{"compound": "methylated amorphous SiO2 (a model of SiOCH), with 2.8 Si-CH3 and 1.4 OH per nm²", "system": "reaction O-H* + Ru(tmm)(CO)3 → O-Ru(CO)3(tmm·H)* (Ru(tmm)(CO)3 = tricarbonyl(trimethylenemethane)ruthenium) at a full inhibitor layer of (dimethylamino)dimethyl(octyl)silane (bound by SiMe2(nOct)(NMe2) + H* → SiC10H23* + C2H7N; 0.7 per nm²), 1.45 nm² cell, gas at 10 Pa", "method": "transition-state theory on optB88-vdW//r2SCAN+rVV10", "remark": "not checked against measurements; one patch of a glass that a learned potential made; the slab may have a lower form; with estimated vibrations", "log10 of the rate constant from the adsorbed state in s⁻¹ at 250 °C": -11.9}